1. Mn3Sn2 (Pnma): r2SCAN, for the best-conducting or the mean polarisation (remark: above a zero of ε1 at 3.09 eV that is too damped to count) first plasmon energy Ep (best-conducting or mean polarisation) 14.92 eV
2. ZrTaN₂ (P4/mmm, tetragonal): r2SCAN, for the best-conducting or the mean polarisation first plasmon energy Ep (best-conducting or mean polarisation) 3.92 eV